* MnAu₂Al in P6₃/mmc, No. 194, neutral Al vacancy (VAl), pure-element reservoirs, 32-atom supercell: r2SCAN meta-GGA (remark: doubtful) formation energy E_f 1.5 eV
* BeAl₂Te₄ in I4̄, No. 82, neutral Xe interstitial defect (Xeᵢ), pure-element reservoirs, 35-atom supercell: r2SCAN meta-GGA formation energy E_f 5.1 eV
* Sr₃Cu₂Fe₂As₄ in P3̄m1, No. 164, neutral Cu vacancy (VCu), pure-element reservoirs, 33-atom supercell: MACE-MPA-0 (machine-learned potential) formation energy E_f 0.6 eV
* Na₃Ca₃AlP₄ in P6₃mc, No. 186, neutral P-on-Al antisite (PAl), pure-element reservoirs, 44-atom supercell: HSE06 hybrid DFT (remark: doubtful: it includes the strain energy of another functional's geometry) formation energy E_f 2.9 eV